{"formula": "chalcopyrite MgSiAs2", "sg": "I-42d", "case": "Hf substituting for Mg, 1 in 10", "xc": "r2SCAN meta-GGA", "cell parameter a [angstrom]": 5.916, "unit cell dimension c [angstrom]": 10.76, "mean distance between the dopant and its 4 nearest neighbours [angstrom]": 2.616, "ΔV/V (per-atom volumes) [%]": 0.629}
{"formula": "ZrTiSi2Se2", "sg": "P4mm", "case": "neutral Se interstitial, 48-atom cell", "xc": "DFT (PBEsol)", "theoretical HOMO-LUMO energy gap ΔE_HL [eV]": 0.000}
{"formula": "cubic KTaO₃", "case": "Ir_Ta, site fraction 1/7", "xc": "HSE06 hybrid DFT", "theoretical largest E_g near the Fermi energy [eV]": 1.841, "theoretical HOMO-LUMO energy gap ΔE_HL [eV]": 0.948, "net spin magnetic moment per cell [μ_B]": 2, "highest spin magnetic moment among all atomic sites [μ_B]": 1.175, "lab value": "undoped KTaO3 (perovskite, Pm-3m): band gap 3.5 eV"}
{"formula": "CrGeO₄", "sg": "#109", "xc": "r2SCAN meta-GGA", "cell parameter a [angstrom]": 6.210, "unit cell dimension c [angstrom]": 5.827, "ρ_calc [g/cm^3]": 5.575, "mean distance to the closest neighbouring atom [angstrom]": 1.876, "shortest interatomic distance [angstrom]": 1.873}
{"formula": "potassium yttrium indium iodide (KYIn₂I₆)", "sg": "#146", "case": "V_I⁰ (4-fold site), 30-atom simulation cell, with respect to the elemental phases", "xc": "WC", "remark": "doubtful: it includes the strain energy of another functional's geometry", "formation energy E_f [eV]": 3.4}
{"formula": "yttrium cobalt silicide (YCoSi)", "sg": "#129", "case": "(1 0 0) facet, t_film = 9.8 Å", "xc": "DFT-LDA", "electronic density of states near the Fermi level (within about 0.2 eV) [states/eV per atom]": 0.637}
{"formula": "BaRh2In", "sg": "R-3m", "xc": "PET-OMat-S (machine-learned potential)", "heat of formation [eV per atom]": -0.3}
{"formula": "Rb₂MgClBr₃", "sg": "#71", "xc": "r2SCAN meta-GGA", "remark": "doubtful", "harmonic mean of the directional hole effective masses [m₀]": 2.132}